First-principles data

We ran r2SCAN on AuCuSeS3 (P21/m, no. 11) and found that its ∂Eg/∂p is -16.4 meV/GPa, its computed band gap volume deformation potential is 0.59 eV, its computed slope of the minimum direct gap vs. ln(V/V0) is -0.18 eV and its bulk modulus (K) is 36.0 GPa. When ZnKAs (P-6m2, no. 187) is calculated with r2SCAN+rVV10, the energy above hull (E_hull) is 10 meV/atom, the cohesive energy (E_coh) is 2.47 eV/atom and the ρ_calc is 3.84 g/cm^3.